Calculated properties

We ran HSE06@PBE on alpha-MgCl<sub>2</sub> ((0001) in-plane biaxial strain of +2.4%, no out-of-plane cell relaxation) and found that its calculated lowest direct band-gap energy E<sub>dir</sub> is 6.655 eV. As measured, unstrained MgCl2 (R-3m) has a band gap of 9.2 eV.

When orthorhombic InGaPAs (Pmm2, orthorhombic) is calculated with r2SCAN meta-GGA, the calculated lowest direct band-gap energy E<sub>dir</sub> is 0.733 eV.